GaInZnO4 (R3m), Ag_In defect
functional: DFT-HSE06
lowest stable defect charge state: -2 e

Ir(111) with an adlayer of F atoms, surface cell area 1.03 nm²
functional: optB88-vdW//rev-vdW-DF2
remark: at best metastable in rev-vdW-DF2; a forced packing, past saturation
average formation energy per adsorbate with respect to F2 gas, 21.3 adsorbates/nm²: -1.42 eV

bare W(110), tetraisopropoxohafnium adsorbed on a full inhibitor layer of butanethiol (bound by BuSH → C4H9* + S* + ½ H2; 2.7 per nm²), less one molecule per cell,, 1.48 nm² cell
functional: optB88-vdW//r²SCAN+rVV10
remark: not checked against measurements
E_ads of the molecule (negative = bound): -2.21 eV

Cu4BaAs2 (R-3m), r2SCAN-relaxed structure
functional: DFT-HSE06
product of bulk resistivity and electron mean free path for current along a, with constant mean free path: 41.0 ×10⁻¹⁶ Ω m²
c-axis ρ₀λ figure of merit in the constant-mean-free-path approximation: 58.2 ×10⁻¹⁶ Ω m²
resistivity × mean free path (constant MFP, based on direction-averaged conductivity): 45.5 ×10⁻¹⁶ Ω m²

polar Pca2₁ ZrO2 with cation-site fractions of 6.25% Ga and 6.25% Ta, no applied stress, one quasirandom Zr28Ga2Ta2O64 supercell, single-domain homogeneous reversal, Pbcm-mediated, O crossing from one side of the cation planes to the other
functional: DFT-r2SCAN
remark: the same calculation in r2SCAN+rVV10 missed its lab check; real films switch at far lower fields
intrinsic coercive field from the maximum slope of the switching path, forward: 13.9 MV/cm
intrinsic coercive field for backward switching, from the steepest slope of the energy path: 13.5 MV/cm

calcium-doped HfO2 in the polar Pca2_1 phase, Ca on 3.12% of cation sites with compensating V_O on 1.56% of O sites, (001) film, ε_xx = ε_yy = -3%, single SQS cell (Hf31CaO63)
functional: r²SCAN+rVV10
remark: not checked against measurements
a-axis lattice parameter: 5.078 Å
b-axis lattice constant: 4.871 Å
unit-cell dimension along the c axis: 5.169 Å

monoclinic (P21/c) Hf0.5Zr0.5O2 with Gd on 6.25% of the cation sites and compensating vacancies on 1.56% of the O sites, clamped to the polar phase's (001) plane at 0% biaxial strain, in its own lowest orientation, one quasi-random Hf15Zr15Gd2O63 cell
functional: DFT (LDA)
remark: not checked against measurements
ΔE relative to the polar Pca2_1 film: -21.8 meV per formula unit

Ru (P6_3/mmc), free-standing 0.7 nm thick (10-10) film, 6 atomic planes, Ru termination top and bottom with bulk-truncated d_12 = 0.78 Å, ordered N adsorption on the top side, coverage 8.7 atoms/nm²
functional: RPBE on rescaled r²SCAN geometries
remark: functionals differ widely on its moments
density of states at the Fermi energy per conductor atom: 1.20 states/(eV atom)

amorphous In-Ga-Zn oxide (In:Ga:Zn = 3:1:2), In atom (bonded to 6 O; to 5 O without the defect; 3.88 Å from the defect) at interstitial H (charge -1; as H on metal; nearest metals In at 1.8 Å, In at 2.0 Å, In at 2.8 Å, In at 3.0 Å and In at 3.4 Å)
functional: DFT-r2SCAN
remark: not checked against measurements; a learned potential made the glass; usually not the lowest form at this charge; includes a lasting rearrangement of the glass; without the cell's charged background, about 0.2 eV higher per unit of positive charge; with the core hole its sign may differ
In 1s binding energy shift in the initial-state approximation, relative to the In mean in the pristine film: -0.18 eV
In 1s binding energy shift without final-state effects, relative to the same atom in the absence of the defect: -0.22 eV

gas-phase dissociation SiMe3(NEt2)⁺ → SiMe3 + NEt2⁺ (rearranged)
functional: ωB97M-V//ωB97X-D3(BJ)
remark: not checked against measurements
0 K dissociation energy: 1.82 eV

aqueous equilibrium [TeO(OH)5]⁻ + C6H8O7 ⇌ [Te(C6H5O7)(OH)4]⁻ + 2 H2O, ligand, in any protonation state: citrate
functional: r²SCAN-D4/SMD//B3LYP-D4 with 12 explicit outer waters
remark: not checked against measurements, and ωB97M-V/SMD's mean absolute error on binding constants is 1.8 log units
log_10 K (25 °C): 1.6

the (411) twin boundary in θ-CuAl2
functional: DFT-r2SCAN
remark: may include another fault beside the boundary
minimum Al-Al distance: 2.66 Å
nearest-neighbor Al-Cu distance (shortest): 2.38 Å
minimum Cu-Cu distance: 2.37 Å